Calculated properties

[r2SCAN+rVV10] BrInSb₂Se₄ in C2/m: C46 = 12.6 GPa
[r2SCAN+rVV10] C18H16N2S3 in C2/c: average volume per atom = 10.0 Å^3/atom
[DFT-r2SCAN] CaGe₂Pd₂ in I4/mmm: ⟨V_Bader⟩(Ca) = 13.9 Å³, ⟨V_Bader⟩(Pd) = 20.5 Å³, ⟨V_Bader⟩(Ge) = 19.4 Å³
[DFT-r2SCAN] CNSbSc₃ in P3̄m1: CIELAB lightness L* = 75, redness (a*) = 2, b* = 11, metric chroma C*_ab = 11
[r2SCAN+rVV10] Ca₅Te₆Y in C2/m (remark: metallic, and in good metals electrons carry most of the heat): K/μ = 1.56, P-wave velocity V_P = 4.25 km s⁻¹, transverse speed of sound = 2.50 km s⁻¹, average sound speed v_avg = 2.77 km s⁻¹, θ_D = 262 K, amorphous limit of the lattice thermal conductivity = 0.52 W/m·K
[DFT-r2SCAN] GeLaRhSi in P2₁/m: Ge 4s orbital occupancy per atom = 1.3, germanium 4s band centre (filled states only, Fermi level at zero) = -8.79 eV, Ge 4p orbital occupancy per atom = 2.7, germanium 4p band centre (filled states only, Fermi level at zero) = -2.89 eV, Si 3p orbital occupancy per atom = 2.6, silicon 3p band centre (filled states only, Fermi level at zero) = -4.19 eV
[r2SCAN+rVV10] Ba₇Pd₃Sr in Cm: Fermi-level DOS projected onto Ba 5d orbitals (per eV per Ba atom) = 0.51, Fermi-level DOS projected onto Sr 4d orbitals (per eV per Sr atom) = 0.29, Fermi-level DOS projected onto Pd 4d orbitals (per eV per Pd atom) = 0.030
[DFT-r2SCAN] Ag₆F₁₂Ge in R3̄: shear modulus of elasticity = 8.2 GPa, Young's modulus of elasticity = 23.7 GPa, Poisson ratio = 0.44, density = 5.66 g/cc, inverse volume compressibility = 61.9 GPa, A^U = 0.78
[r2SCAN+U] Cr₃Li₄O₁₆Sn₂V₃ in P1: formation energy per atom = -2.34 eV per atom
[DFT-r2SCAN] Pt₄Rh₄V in I4/mmm: ⟨V_Bader⟩(V) = 8.6 Å³, ⟨V_Bader⟩(Rh) = 13.8 Å³, ⟨V_Bader⟩(Pt) = 16.1 Å³
[DFT-r2SCAN] CuHfInMg in P4mm: average interband dielectric loss factor ε″ over the 800–2500 nm band = 38
[DFT-r2SCAN] HfSi₂Y₂ in P4/mbm: saturation magnetization = 0.15 T, degree of spin polarisation at the Fermi energy = 6 %
[DFT-r2SCAN] LaEu2Pt3Pb3 in Amm2: (ρλ)_max (worst transport axis) = 42.3 ×10⁻¹⁶ Ω m²
[r2SCAN shifted to the HSE06 gap] F₄RbSc in Cmcm: refractive index along the a axis at 589 nm = 1.42, refractive index along the b axis at 589 nm = 1.46, refractive index n_c at 589 nm = 1.42
[r2SCAN+rVV10] La₃SnTe₂ in Immm: hyperbolic bandwidth = 0.00 eV, average interband dielectric loss factor ε″ over the 800–2500 nm band = 5.0
[DFT-r2SCAN] AuGe₂Pd in P2₁/m: computed band gap with SOC = 0.00 eV